Computed values

[r2SCAN] InGaZnO₄ in the amorphous phase, Ga atom (bonded to 4 O; 3.20 Å from the defect) at an O vacancy holding one H (charge -1; as H on metal; the missing O was bonded to 3 In and 1 Zn; nearest metals Zn at 1.6 Å, In at 2.0 Å, In at 2.3 Å, In at 2.5 Å and Ga at 3.6 Å) (remark: such values missed their lab check; a learned potential made the glass; metals trap two of the electrons, and in HSE06 such forms are almost never as stable as charge +1): ⁷¹Ga quadrupolar coupling constant C_Q = -12.2 MHz, η (EFG) = 0.53